{"formula": "Sc2RuZn4", "sg": "P4/nmm, #129", "case": "Y_Sc center (10-fold site), 1 in 8", "xc": "r²SCAN", "substitution energy [eV]": 0.8}
{"formula": "Ca2MnSbO6", "sg": "C2/m, #12", "case": "Mn_Ca (q = 0) center, 40-atom cell", "xc": "r²SCAN", "remark": "not the ground state", "net spin moment of the cell [μB]": 21, "largest spin moment on one atom [μB]": 4.367}
{"formula": "BeZnTe2", "sg": "Pna21", "case": "(010) surface, 16.5 Å film", "xc": "HSE", "calculated band gap [eV]": 2.8}
{"formula": "CaAl2Se4", "sg": "Cccm", "case": "neutral Al interstitial, 28-atom cell, from the pure elements", "xc": "optB86b-vdW", "remark": "doubtful: it includes the strain energy of another functional's geometry", "defect formation energy [eV]": 2.2}
{"formula": "YAu3", "sg": "Pmmn, #59", "xc": "optPBE-vdW", "volume [Å³/atom]": 20}
{"formula": "LuBiO2", "sg": "R-3m, #166", "xc": "r²SCAN", "energy of formation [eV/atom]": -2.6}
{"formula": "SrCaRh2Ge2", "sg": "P4mm", "xc": "GGA-PBEsol", "bulk modulus [GPa]": 52}
{"formula": "BaGdO3", "sg": "R-3c, #167", "case": "(10-10) surface, 5.3 Å film", "xc": "HSE12s", "net moment [μB/atom]": 1.2}
{"formula": "K3Sb2", "sg": "C2/c, #15", "xc": "HSE", "density of states within about 0.4 eV of the Fermi level [states/eV per atom]": 0.604}
{"formula": "TiBr2", "sg": "C2/m, #12", "case": "V_Br (q = 0) center (site 2 of 2), 36-atom cell, Ti-rich", "xc": "GAM", "remark": "doubtful: it includes the strain energy of another functional's geometry", "defect formation energy [eV]": 1.4}
{"formula": "Ba4GeP", "sg": "P4/mmm, #123", "case": "V_Ge (q = 0) center, 24-atom cell", "xc": "r²SCAN", "remark": "doubtful: the average over energy may be far from the value at the Fermi level itself, and can even change the other way", "density of states within about 0.4 eV of the Fermi level [states/eV per atom]": 0.691}
{"formula": "Ag2TeS", "sg": "Cmc2_1, #36", "case": "(100) surface, 8.9 Å film", "xc": "HSE", "calculated band gap [eV]": 1.6}